MACE-MPA-0 (machine-learned potential) run on Ag3Cu3Sn2 (Pmm2), -1% biaxial strain in the (001) plane finished: energy relative to the unstrained cell = 0.898 meV/atom, mean in-plane stress, positive in tension = -0.837 GPa
DFT (PBE) run on Mn2Fe2Ni (Fmm2) finished: formation energy = 0.07 eV per atom
PET-MAD-S 1.6 (machine-learned potential) run on ordered Hf0.375Ti0.625Si (Pm), ε_biax = +1.5% in the (001) plane, all other strains zero finished: energy relative to the unstrained cell = 7.193 meV/atom, mean in-plane stress, positive in tension = 4.768 GPa
DFT (PBEsol) run on LT-TiPtGe, under uniaxial strain of +1.6% in the [001] direction finished: theoretical smallest direct gap = 1.758 eV
SevenNet-0 (machine-learned potential) run on SrAgOF (P4/nmm) finished: lowest optical phonon at the zone centre (negative if imaginary) = -146.4 cm⁻¹
DFT (PBEsol) run on Ba2TiSnO6 (P4/mmm), +2% uniaxial strain along [001], other dimensions held finished: electron effective mass = 0.39 electron masses
revPBE run on BBiO4 (I-4) finished: theoretical band gap = 1.22 eV
SevenNet-0 (machine-learned potential) run on ordered Al0.5In0.5N (C2/m) finished: volume = 11.0 Å³ per atom
DFT (PBE) run on Ag2Al2Se3Te (C2) finished: theoretical band gap = 1.03 eV
DFT (r2SCAN) run on CdMnTa2O7 (Ima2) finished: largest spin moment on one atom = 4.590 μB
PET-MAD-S 1.6 (machine-learned potential) run on InGaAl2Sb4 (P3m1) finished: bulk modulus = 48 GPa
LAK run on TiGeO4 (Pnc2) (remark: doubtful: it includes the strain energy of another functional's geometry) finished: formation energy = -2.63 eV per atom